Calculated properties

Q: What does DFT (PBEsol) give for trigonal Be₃Mg₃S₅Te (P3m1, No. 156)?
A: The conduction-band effective mass is 0.60 m_e.

Task: estimate the MS0 result for trigonal CsCu₃SSe (P3m1, No. 156).
Answer: calculated bandgap energy 1.6 eV

Task: estimate the HSE06 hybrid DFT result for ScAlN2 (R-3m).
Answer: calculated bandgap energy 1.9 eV

Q: What does PET-OMat-S (machine-learned potential) give for monoclinic ordered Cu₂Sn₀.₅Si₀.₅S₃ (Cm, No. 8) ((001)-plane biaxial strain: -2.4%)?
A: The lowest ω_opt(Γ) (< 0 if imaginary) is 59.02 cm⁻¹.

Task: estimate the HSE06 hybrid DFT result for rhombohedral CuTlO₂ (R-3m, No. 166) (remark: without LO-TO splitting).
Answer: ω_max(Γ) 628 cm⁻¹

Task: estimate the DFT-LDA result for orthorhombic NiGa (Cmcm, No. 63).
Answer: calculated bandgap energy 0.0 eV

Q: What does r2SCAN meta-GGA give for orthorhombic Hg₃SeTe₂ (Pmm2, No. 25)?
A: The density is 7.743 g/cm^3, the mean NN distance is 2.753 Å, the unit cell dimension a is 4.560 Å, the unit-cell edge length b is 13.70 Å, the lattice constant c is 6.424 Å and the ⟨d⟩ from the Hg site to its 4 NNs is 2.792 Å.

Q: What does DD-RSH-CAM give for monoclinic ordered K₀.₅Na₀.₅H₂N (Pm, No. 6)?
A: The calculated bandgap energy is 5.4 eV.

Q: What does HSE06 hybrid DFT give for rhombohedral BiCrO₃ (R-3c, No. 167) (remark: not the ground state)?
A: The conduction-band effective mass is 0.44 m_e.

Q: What does PET-MAD-S 1.6 (machine-learned potential) give for trigonal RbNaPtC₂ (P3m1, No. 156) (remark: without LO-TO splitting)?
A: The ω_max(Γ) is 1797 cm⁻¹.

Q: What does rigid-ion Morse (force field) give for rhombohedral NiCr₂SnO₆ (R3, No. 146)?
A: The second-order elastic constant C44 is 103.5 GPa, the Hill-averaged Poisson ratio is 0.290, the longitudinal acoustic velocity (polycrystalline average) is 7.527 km/s, the isotropic aggregate VS is 4.093 km/s and the Debye characteristic temperature from elastic data is 621.2 K.

Q: What does r2SCAN meta-GGA give for Cs2BiOF5 (I4mm)?
A: The unit cell dimension a is 6.504 Å, the density is 4.786 g/cm^3 and the mean NN distance is 2.289 Å.

Q: What does r2SCAN meta-GGA give for monoclinic ordered In₀.₇₅Ga₀.₂₅Te₀.₂₅S₀.₇₅ (Pm, No. 6) ((001)-plane biaxial strain: +0.5%)?
A: The static dielectric constant is 16.

Q: What does rVV10 give for rhombohedral ordered EuGa₀.₅Al₀.₅ (R3m, No. 160)?
A: The magnetic moment is 3.7 μB/atom.

Q: What does HSE06 hybrid DFT give for trigonal HfNbRu₂N₄ (P3m1, No. 156) (remark: doubtful: it includes the strain energy of another functional's geometry)?
A: The enthalpy of formation is -0.4 eV/atom.

Task: estimate the r2SCAN meta-GGA result for orthorhombic W₃VCN (Imm2, No. 44) ((010)-plane biaxial strain: +3%).
Answer: maximum first-shell C–neighbour separation r_max 2.171 Å and lattice strain perpendicular to the (010) planes -1.121 %